Simulation summary

Compound; Space group; System; Method; Remark; Result
amorphous-phase HfSiO4; -; reaction Hf-O + H2 → Hf-H + H-O of one molecule with one Hf-O bond, at one 2.1 Å bond picked for a low transition state, with the attacked Hf bonded to 5 O, and the leaving O to 3 Hf at angles of 97° and 108° to the bond, in the product; r2SCAN+rVV10; "a learned potential made the glass; the attacked bond doesn't fully break"; "partial charge of the attacked hafnium from Bader analysis 2.52 e; atoms-in-molecules (AIM) net charge of the leaving oxygen -1.33 e; QTAIM charge of the molecule's attacking H atom -0.53 e; net atomic charge of the transferred H from Bader analysis 0.66 e"
substitutional N at the O site in amorphous Ga2O3; -; at an O site originally bonded to Ga at 1.81 Å, Ga at 1.87 Å, Ga at 1.92 Å; HISS; "a learned potential made the glass; not checked against measurements, and a related check on crystals missed; a single hole may be bound too weakly; one site in one model"; correlation energy U including structural relaxation 0.24 eV
InGaZnO4 (amorphous, quench rate = 270 K/ps); -; "O atom (bonded to 2 Ga and 1 Zn; 3.04 Å from the defect) at an O vacancy (charge 0; the missing O was bonded to 2 In and 1 Ga; nearest metals In at 1.7 Å, In at 2.1 Å, Ga at 2.4 Å, Ga at 3.1 Å and Ga at 3.4 Å)"; HSE06 on r2SCAN geometries; "such values missed their lab check; a learned potential made the glass; the structure isn't a minimum in HSE06"; nuclear quadrupole coupling constant C_Q of ¹⁷O 4.54 MHz
zinc-blende ZnSe; F-43m; interstitial P; DD-RSH-CAM; "a lower state may be missing; this method missed its lab check"; "E(+3/+1) - E_VBM 0.55 eV; E_CBM - E(+3/+1) 2.53 eV"